When rhombohedral perovskite AlBiO3 is calculated with the Wannier-Mott model (on r2SCAN's masses and permittivity) (remark: by the Wannier-Mott model), the calculated excitonic binding energy entering the optical bandgap is 0.18 eV.

We ran the Wannier-Mott model (on r2SCAN's masses and permittivity) on ordered In0.75Al0.25N (No. 8) (remark: by the Wannier-Mott model) and found that its calculated excitonic binding energy entering the optical bandgap is 0.02 eV.

When Al2SiTe (I-42d) is calculated with the Wannier-Mott model (on r2SCAN's masses and permittivity) (remark: by the Wannier-Mott model), the calculated excitonic binding energy entering the optical bandgap is 0.02 eV.

We ran the Wannier-Mott model (on r2SCAN's masses and permittivity) on ThSrBa2Te7 (No. 44) (remark: by the Wannier-Mott model) and found that its calculated excitonic binding energy entering the optical bandgap is 0.04 eV.

We ran the Wannier-Mott model (on r2SCAN's masses and permittivity) on RbGeICl2 (No. 8) (remark: by the Wannier-Mott model) and found that its calculated excitonic binding energy entering the optical bandgap is 0.06 eV.

When BeMgSe2 (No. 122) is calculated with the Wannier-Mott model (on r2SCAN's masses and permittivity) (remark: by the Wannier-Mott model), the calculated excitonic binding energy entering the optical bandgap is 0.12 eV.

When MgAl2GeN4 (I-42m) is calculated with the Wannier-Mott model (on r2SCAN's masses and permittivity) (remark: by the Wannier-Mott model), the calculated excitonic binding energy entering the optical bandgap is 0.16 eV.

When Ag3AsSe4 (Pmn21) is calculated with the Wannier-Mott model (on r2SCAN's masses and permittivity) (remark: by the Wannier-Mott model), the calculated excitonic binding energy entering the optical bandgap is 0.01 eV.

When LiBC (lithium borocarbide) (No. 194) is calculated with the Wannier-Mott model (on r2SCAN's masses and permittivity) (remark: by the Wannier-Mott model), the calculated excitonic binding energy entering the optical bandgap is 0.01 eV.